Computed values

DFT-HSE06 gives the (100) surface plane of Ag4In5 (#12) (15.0 Å thick) (remark: doubtful: it includes the strain energy of another functional's geometry) a γ_surf of 0.57 J/m2.
DFT-PBEsol predicts that the (100) surface of Pd4Au3Al (I4/mmm) (6.1 Å film) has a γ_surf of 1.59 J/m2.
SevenNet-0 (machine-learned potential) predicts that the (10-10) surface of Au5CuSn6 (P-31m) (6.4 Å film) has a γ_surf of 0.36 J/m2.
DFT-PBEsol predicts that the (10-10) surface plane of ErCuAl (#189) (6.0 Å thick) has a γ_surf of 1.39 J/m2.
PBEsol+D3 predicts that the (11-20) surface plane of ordered Mg0.4Cd0.6Te (#160) (9.2 Å thick) (remark: doubtful: it includes the strain energy of another functional's geometry) has a γ_surf of 0.44 J/m2.
DFT-r2SCAN predicts that the (110) surface of half-Heusler TiIrAs (F-43m) (10.4 Å film) has a γ_surf of 1.90 J/m2.
TM predicts that the (100) surface plane of BaAgGaGe2 (#119) (9.2 Å thick) (remark: doubtful: it includes the strain energy of another functional's geometry) has a γ_surf of 0.82 J/m2.
r²SCAN+rVV10 gives the (100) surface plane of Hf2CoSn (#11) (10.9 Å thick) (remark: doubtful: it includes the strain energy of another functional's geometry) a γ_surf of 1.63 J/m2.
SOGGA gives the (001) surface of In2Se (Cmcm) (15.0 Å film) (remark: doubtful: it includes the strain energy of another functional's geometry) a γ_surf of 0.28 J/m2.
DFT-HSE06 predicts that the (101) surface of Y5RuAg4 (P4/mmm) (10.3 Å film) (remark: doubtful: it includes the strain energy of another functional's geometry) has a γ_surf of 1.23 J/m2.
DFT-HSE06 gives the (11-20) surface plane of BaNiF6 (#166) (3.7 Å thick) a γ_surf of 0.25 J/m2.
r²SCAN+rVV10 predicts that the (110) surface plane of Zr2CoNiSb2 (#122) (4.3 Å thick) has a γ_surf of 1.74 J/m2.
MACE-MPA-0 (machine-learned potential) gives the (001) surface plane of SnO2 (#62) (11.3 Å thick) a γ_surf of 0.65 J/m2.
DFT-HSE06 gives the (100) surface plane of Zr2Mo3Ge4 (#14) (12.8 Å thick) (remark: doubtful: it includes the strain energy of another functional's geometry) a γ_surf of 1.70 J/m2.
DFT-HSE06 predicts that the (11-20) surface of Cd4ZnS4Te (R3m) (6.2 Å film) has a γ_surf of 0.31 J/m2.
DFT-HSE06 predicts that the (0001) surface plane of VNi3 (#194) (8.2 Å thick) (remark: doubtful: it includes the strain energy of another functional's geometry) has a γ_surf of 2.30 J/m2.
DFT-r2SCAN gives the (001) surface plane of Mg2Au3Ag4 (#12) (8.1 Å thick) a γ_surf of 1.13 J/m2.
DFT-PBEsol predicts that the (11-20) surface plane of Mg4Pd2GaAl (#187) (4.4 Å thick) has a γ_surf of 1.14 J/m2.
DFT-r2SCAN gives the (11-20) surface plane of CaScCu2Ga2 (#164) (8.6 Å thick) a γ_surf of 1.49 J/m2.
SevenNet-0 (machine-learned potential) predicts that the (11-20) surface plane of In2Ga2N3As (#156) (7.1 Å thick) has a γ_surf of 0.48 J/m2.
DFT-PBEsol predicts that the (111) surface plane of La6In2N (#225) (5.8 Å thick) has a γ_surf of 0.79 J/m2.
DFT-r2SCAN gives the (10-10) surface plane of KRhSe2 (#164) (13.2 Å thick) a γ_surf of 0.50 J/m2.
HISS predicts that the (11-20) surface plane of Hf3C2 (#166) (4.9 Å thick) (remark: doubtful: it includes the strain energy of another functional's geometry) has a γ_surf of 3.20 J/m2.
r²SCAN+rVV10 gives the (11-20) surface plane of Al5P3AsSb (#160) (4.0 Å thick) (remark: doubtful: it includes the strain energy of another functional's geometry) a γ_surf of 0.76 J/m2.
DFT-PBEsol gives the (100) surface plane of SrIn8 (#139) (9.8 Å thick) (remark: doubtful: the cells may differ in a second way, such as a distortion that only some of them made, so their differences needn't come from the stated change) a γ_surf of 0.43 J/m2.
DFT-PBEsol gives the (11-20) surface plane of YScSe2 (#160) (3.8 Å thick) a γ_surf of 0.91 J/m2.
DFT-HSE06 predicts that the (11-20) surface of Y2LuScO6 (P-6m2) (7.2 Å film) has a γ_surf of 1.25 J/m2.
HSEsol predicts that the (110) surface plane of Sc4Ni5Zn (#123) (4.4 Å thick) (remark: doubtful: it includes the strain energy of another functional's geometry) has a γ_surf of 1.39 J/m2.
vdW-DF-C09 predicts that the (110) surface plane of Y2ZnAl (#225) (10.0 Å thick) (remark: doubtful: it includes the strain energy of another functional's geometry) has a γ_surf of 1.51 J/m2.
DFT-HSE06 predicts that the (010) surface plane of La6PS5 (#12) (12.4 Å thick) (remark: doubtful: it includes the strain energy of another functional's geometry) has a γ_surf of 0.93 J/m2.
DFT-PBEsol predicts that the (111) surface plane of fluorite-type UN2 (15.1 Å thick) has a γ_surf of 1.21 J/m2.
DFT-HSE06 predicts that the (0001) surface plane of Zr2CuZn6 (#164) (11.0 Å thick) (remark: doubtful: it includes the strain energy of another functional's geometry) has a γ_surf of 1.20 J/m2.